HfO<sub>2</sub>:Mg,Mo (3.12 and 3.12 cat%, respectively) in the monoclinic P21/c phase, 0 GPa, Hf<sub>30</sub>MgMoO<sub>64</sub> quasirandom supercell, single configuration
functional: r²SCAN
remark: not checked against measurements
energy above the polar orthorhombic phase (Pca2_1): -59.0 meV per formula unit

alpha-quartz SiO<sub>2</sub>, Zr atom occupying a Si lattice site neighboring the O self-interstitial, most stable configuration of each charge state
functional: r²SCAN
remark: depends on the cell's size; not checked against measurements
P<sub>min</sub> (q = -2, E<sub>F</sub> at VBM), lowest principal value of the elastic dipole tensor P<sub>ij</sub> (P > 0 for expansion): 0.7 eV
middle eigenvalue of the elastic dipole tensor, charge state -2, E<sub>F</sub> at the valence band maximum (positive for lattice expansion): 8.3 eV
largest principal value of the elastic dipole tensor in charge state -2 with the Fermi level at the VBM (positive for lattice expansion): 18.6 eV

Si<sub>0.5</sub>Ge<sub>0.5</sub>(100) with OH on the Si atom and H on the Ge atom of every dimer, alternating sides along the row, band of the O-H stretch of OH bonded to Si (3 modes per cell) at the reacting site before the step O-H* + HfCl4 → O-HfCl3* + HCl, slab model with a cell area of 1.2 nm²
functional: PBEsol
remark: one random arrangement of the alloy
average length of the stretching bonds: 0.973 angstrom

amorphous multicomponent oxide with In, Ga and Zn cations in a mole ratio of 2:3:1, Ga atom (bonded to 4 O; 3.87 Å from the defect) at an O vacancy holding two H (charge 0; as two H on metals; the missing O was bonded to 1 In and 2 Ga; nearest metals In at 1.9 Å, Ga at 2.0 Å, Ga at 2.5 Å, Ga at 3.2 Å and Ga at 3.6 Å)
functional: HSE06 on r2SCAN geometries
remark: such values missed their lab check; a learned potential made the glass; includes a lasting rearrangement of the glass
⁷¹Ga quadrupole coupling C_Q (eQV_zz/h): 11.5 MHz